DFT results

According to PET-OMAD-S+D3(BJ) (machine-learned potential), Bi2S2Se [R3m, No. 160] has a lowest zone-center optical phonon frequency (negative if imaginary) of 44.62 cm-1.

According to r2SCAN+rVV10, Zr4Se5S3 [Pm, No. 6] has a theoretical band gap of 0.67 eV.